DFT results

Within GGA-PBEsol, ZnAg3 (Pmmm) (on the lattice of MgAg3) is found to have a density of states within about 0.2 eV of the Fermi energy of 0.296 states/eV per atom, an average band velocity magnitude at EF of 11.08 10⁵ m/s, a direction-averaged Drude plasma frequency of 8.733 eV and an orientationally averaged ρλ figure of merit of 8.630 10⁻¹⁶ Ω m². Within optB88-vdW, Cu₅Co (No. 123) (+1.5% uniaxial strain along [001]) is found to have a density of states within about 0.2 eV of the Fermi energy of 0.571 states/eV per atom, a spin polarization around the Fermi energy of -47.31 % and a maximum spin magnetic moment on a single atom of 1.588 μB. Within r2SCAN+rVV10, Ni₃Co (No. 166) (+2.4% biaxial strain in the (0001) plane) is found to have a density of states within about 0.2 eV of the Fermi energy of 1.146 states/eV per atom, an average band velocity magnitude at EF of 3.215 10⁵ m/s, a spin polarization around the Fermi energy of -75.50 %, a maximum spin magnetic moment on a single atom of 1.969 μB, a strain-induced change in total energy of 18.27 meV/atom and an average in-plane stress (tensile positive) of 10.57 GPa. Measurements on unstrained Ni3Co (Fm-3m) find an ordered moment of 1.9 μB (for Co, neutron diffraction). TaTiSb (P4/nmm) (on the lattice of HfTiSb) was studied in HSE12s, where its density of states within about 0.2 eV of the Fermi energy equals 0.532 states/eV per atom. Within BLYP, RhB (No. 187) is found to have a density of states within about 0.2 eV of the Fermi energy of 0.337 states/eV per atom and an average band velocity magnitude at EF of 3.044 10⁵ m/s. Ni₂CoSi₆ (No. 164) was studied in HSE, where its density of states within about 0.2 eV of the Fermi energy equals 0.121 states/eV per atom. In₂PdLaSi (No. 44) was studied in r²SCAN, where its density of states within about 0.2 eV of the Fermi energy equals 0.245 states/eV per atom. ordered Mo₀.₅W₀.₅Ge₂ (No. 65) (at 3 GPa) was studied in HSE, where its density of states within about 0.2 eV of the Fermi energy equals 0.077 states/eV per atom. AgKSbCl₆ (No. 5) (on the lattice of KAgBiCl6) was studied in GGA-PBEsol (remark: doubtful: the average over energy may be far from the value at the Fermi level itself, and can even change the other way), where its density of states within about 0.2 eV of the Fermi energy equals 0.703 states/eV per atom. Within vdW-DF3-opt1, InAgCu₃ (No. 8) (at 10 GPa) is found to have a density of states within about 0.2 eV of the Fermi energy of 0.270 states/eV per atom. Within HSE, WMoTa₂C₃ (No. 160) is found to have a density of states within about 0.2 eV of the Fermi energy of 0.392 states/eV per atom. Within r2SCAN+SOC, NiTiSi₂ (No. 129) is found to have a density of states within about 0.2 eV of the Fermi energy of 0.690 states/eV per atom. Within rev-vdW-DF2, Hf2SSe2Te (P3m1) (+1.5% uniaxial strain along [11-20], other dimensions held) is found to have a density of states within about 0.2 eV of the Fermi energy of 0.212 states/eV per atom. Within r2SCAN+SOC, Y₄Ca (No. 87) is found to have a density of states within about 0.2 eV of the Fermi energy of 1.852 states/eV per atom. ScSnO2 (R-3m) (on the lattice of InSnO2) was studied in GGA-PBEsol, where its density of states within about 0.2 eV of the Fermi energy equals 0.115 states/eV per atom, its direction-averaged Drude plasma frequency equals 5.380 eV, its in-plane Drude plasma frequency equals 6.529 eV, its ħω_p,c equals 1.253 eV, its orientationally averaged ρλ figure of merit equals 20.54 10⁻¹⁶ Ω m² and its (ρλ)_ab equals 13.95 10⁻¹⁶ Ω m². Zr2Hf3Ir (R-3m) was studied in optB88-vdW, where its density of states within about 0.2 eV of the Fermi energy equals 1.019 states/eV per atom. Within BLYP, V₃Ti₂C₄ (No. 12) is found to have a density of states within about 0.2 eV of the Fermi energy of 0.450 states/eV per atom. Within r²SCAN, WNb₄ (No. 87) (+1.5% biaxial strain in the (001) plane) is found to have a density of states within about 0.2 eV of the Fermi energy of 1.136 states/eV per atom, a strain-induced change in total energy of 5.091 meV/atom and an average in-plane stress (tensile positive) of 2.795 GPa. Within HSE, Ir₂Si (No. 189) is found to have a density of states within about 0.2 eV of the Fermi energy of 0.584 states/eV per atom. PtMg₂Si (No. 194) (on the lattice of Mg2PtAl) was studied in GGA-PBEsol, where its density of states within about 0.2 eV of the Fermi energy equals 0.256 states/eV per atom. Within r2SCAN+SOC, cubic perovskite OsBaO₃ (at 4 GPa) is found to have a density of states within about 0.2 eV of the Fermi energy of 0.624 states/eV per atom. AgPdZn₃ (No. 15) was studied in r2SCAN-L, where its density of states within about 0.2 eV of the Fermi energy equals 0.289 states/eV per atom. SnAu₂MgCa (No. 119) was studied in GGA-PBEsol, where its density of states within about 0.2 eV of the Fermi energy equals 0.538 states/eV per atom, its shear modulus (VRH average) equals 13.38 GPa, its VRH Young's modulus equals 37.75 GPa, its elastic constant C11 equals 72.43 GPa, its elastic constant C12 equals 65.79 GPa and its elastic constant C13 equals 65.19 GPa. Within LAK, TiTaSi₂ (No. 31) (on the lattice of ZrTiSi2) is found to have a density of states within about 0.2 eV of the Fermi energy of 0.519 states/eV per atom. InZnPdBa (No. 160) was studied in r²SCAN, where its density of states within about 0.2 eV of the Fermi energy equals 0.487 states/eV per atom and its average band velocity magnitude at EF equals 5.112 10⁵ m/s. AuPdTi₆ (No. 200) was studied in GGA-PBEsol, where its density of states within about 0.2 eV of the Fermi energy equals 1.171 states/eV per atom, its shear modulus (VRH average) equals 61.56 GPa, its VRH Young's modulus equals 162.7 GPa, its elastic constant C11 equals 259.6 GPa, its elastic constant C12 equals 97.74 GPa and its elastic constant C44 equals 51.20 GPa. Ti₂HfS₂Se₄ (No. 156) was studied in SCAN+rVV10, where its density of states within about 0.2 eV of the Fermi energy equals 0.142 states/eV per atom. Within r²SCAN, InCuAgMg (No. 216) is found to have a density of states within about 0.2 eV of the Fermi energy of 0.197 states/eV per atom, an average band velocity magnitude at EF of 14.23 10⁵ m/s, a direction-averaged Drude plasma frequency of 7.696 eV and an orientationally averaged ρλ figure of merit of 11.67 10⁻¹⁶ Ω m². Al₆CuIr (No. 123) was studied in LDA, where its density of states within about 0.2 eV of the Fermi energy equals 0.376 states/eV per atom. V3CN2 (Amm2) (on the lattice of Ta3CN2) was studied in TM, where its density of states within about 0.2 eV of the Fermi energy equals 0.335 states/eV per atom. Within GGA-PBEsol, TaMoVCrC2 (P4mm) (+2% uniaxial strain along [110]) is found to have a density of states within about 0.2 eV of the Fermi energy of 0.520 states/eV per atom, a strain-induced change in total energy of 7.828 meV/atom and a uniaxial normal stress (compression negative) of 11.01 GPa. Within GGA-PBEsol, cubic Laves phase Co₂Nb (+3% uniaxial strain along [111]) is found to have a density of states within about 0.2 eV of the Fermi energy of 1.600 states/eV per atom, a strain-induced change in total energy of 12.07 meV/atom and a uniaxial normal stress (compression negative) of 10.10 GPa.